Simulation summary

r2SCAN+rVV10 predicts that an N atom (in C2H6N; bonded to 2 C, and to Hf of the surface; N-C 1.45 to 1.46 Å, N-surface Hf 2.14 Å) of the adsorbed product of the step Hf(NMe2)3* → Hf(NMe2)2* + NMe2* (earlier: Hf(NMe2)4 dissociates at its bond to NMe2) on bare, unpassivated (-111) surface of the monoclinic polymorph of HfO2 (coverage 0.76 × 10¹⁴ cm⁻²) (remark: the product may have lower forms) has a height above the topmost non-hydrogen atom of the adsorbate-free surface of 1.4 Å.